aqueous oxidation of the Si-Si bond of SiF3-SiH2CH3 (a cluster model of carbon-doped silicon) by HO2⁻, 3 extra explicit H2O, [etchant] = 1 M, multistep oxidation pathway; DLPNO-CCSD(T)/CBS//B3LYP-D4 plus ωB97M-V/SMD solvation (remark: this method missed its lab check); relative Gibbs energy of the pre-reactive complex (25 °C, separated reactants as zero): 19.5 kJ mol⁻¹; free energy of the adduct intermediate relative to the isolated reactants at 25 °C: -41.9 kJ mol⁻¹; relative free energy ΔG of transition state 2 (Si–O formation with rupture of Si–Si and O–O) at 25 °C with the separated reactants taken as zero: -19.6 kJ mol⁻¹; G(product complex) − G(separated reactants) at 25 °C: -620.4 kJ mol⁻¹